{"formula": "K₄(C₄H₄O₆)₂·H₂O", "sg": "#5", "xc": "r2SCAN+rVV10", "formation energy from the elements [eV/atom]": -1.15}
{"formula": "CoO2", "sg": "C2/m", "xc": "r2SCAN+U", "remark": "without scattering by spins", "lattice thermal conductivity along the a axis at room temperature from the Boltzmann transport equation with r2SCAN+U [W m⁻¹ K⁻¹]": 26.85, "lattice contribution to the thermal conductivity along b at room temperature (Peierls–Boltzmann equation, r2SCAN with a Hubbard U correction) [W m⁻¹ K⁻¹]": 117.12, "lattice thermal conductivity along the c axis at room temperature (BTE, r2SCAN+U) [W m⁻¹ K⁻¹]": 27.28, "largest eigenvalue of κ_lat (r2SCAN+U, phonon BTE, T = 300 K) [W m⁻¹ K⁻¹]": 117.12, "κl,avg (300 K, isotopically pure, BTE, r²SCAN+U) [W m⁻¹ K⁻¹]": 58.53}
{"formula": "(001)-oriented Ag₂HgSiTe₃Se surface", "sg": "#8", "xc": "r2SCAN+rVV10", "surface energy per unit area [J/m^2]": 0.35}
{"formula": "Ti₅Sn₂C₃", "sg": "#166", "xc": "the bands' velocities (r2SCAN, with PBEsol's spin-orbit correction)", "Drude plasma frequency calculated with r2SCAN [eV]": 4.04}